When an O dangling bond (backed by one Si) with added H near the interface of amorphous SiO2 on monolayer MoS2 (in the amorphous SiO2, 0.7 Å away from interface 2) is calculated with r2SCAN+rVV10 (remark: one site in one model; includes a wider rearrangement of the stack; a lower structure may be missing; the same calculation in HSE06 missed its lab check), the binding energy (positive if bound) relative to interstitial H 5.1 Å into the amorphous SiO2 (Fermi level at mid-gap of monolayer MoS2) is 3.26 eV and the binding energy (positive if bound) relative to interstitial H 5.1 Å into the amorphous SiO2 (Fermi level at the CBM of monolayer MoS2) is 2.99 eV.